* Mn2Sr2BaSi4O14 in C2, neutral Mn vacancy (10-fold site), supercell size: 46 atoms: HSE06 calculated largest energy gap near the Fermi level 2.417 eV, calculated HOMO-LUMO energy gap ΔEHL 2.417 eV, total spin magnetic moment of the cell 9 Bohr magnetons, max. atomic spin moment ms 2.766 Bohr magnetons
* Ga6InP7 in P1, Ge replacing P (site 4 of 4), 1 out of 21: HSE06 calculated largest energy gap near the Fermi level 2.015 eV, calculated HOMO-LUMO energy gap ΔEHL 0.000 eV
* SiN2 in Pa-3, Pt replacing Si, 1 out of 8: HSE06 calculated largest energy gap near the Fermi level 4.855 eV, calculated HOMO-LUMO energy gap ΔEHL 4.855 eV
* NbLa3O7 in C2221: revPBE0 calculated largest energy gap near the Fermi level 5.273 eV, calculated HOMO-LUMO energy gap ΔEHL 5.273 eV [experiment: NbLa3O7 (phase not stated): band gap 3.9 eV (powder)]
* WO3 in P63/mcm, N substituting for O (next to 1 W), 1 in 18: GGA-PBEsol (remark: doubtful) calculated largest energy gap near the Fermi level 0.497 eV [experiment: undoped WO3 (P21/c): band gap 2.8 eV (approximate)]
* Zn3Sc2O6 in R3m, Cd replacing Zn (site 1 of 3), 1 out of 9: HSE06 calculated largest energy gap near the Fermi level 3.671 eV, calculated HOMO-LUMO energy gap ΔEHL 3.671 eV
* ordered AlAs0.125Sb0.875 in P3m1, Se replacing Sb (site 2 of 7), 1 out of 21: HSE06 calculated largest energy gap near the Fermi level 0.779 eV, calculated HOMO-LUMO energy gap ΔEHL 0.000 eV
* MgCdZn2S4 in P3m1, P substituting for S (next to 3 Cd and 1 Zn), 25% P: r²SCAN calculated largest energy gap near the Fermi level 1.004 eV, calculated HOMO-LUMO energy gap ΔEHL 0.000 eV
* Zn6S5Se in Pm: HSE06 calculated largest energy gap near the Fermi level 2.927 eV, calculated HOMO-LUMO energy gap ΔEHL 2.927 eV
* LiLuS2 in R-3m, N substituting for S, 1 in 14: HSE06 calculated largest energy gap near the Fermi level 3.184 eV, calculated HOMO-LUMO energy gap ΔEHL 0.000 eV
* ordered Hg0.6Zn0.4S in Cm, neutral antisite Hg on the Zn sublattice (site 1 of 2), supercell size: 30 atoms: HSE12s calculated largest energy gap near the Fermi level 1.049 eV, calculated HOMO-LUMO energy gap ΔEHL 1.049 eV
* Zn2Rb2OS2 in C2/m, neutral Rb vacancy, supercell size: 28 atoms: GGA-PBEsol calculated largest energy gap near the Fermi level 2.465 eV, calculated HOMO-LUMO energy gap ΔEHL 0.000 eV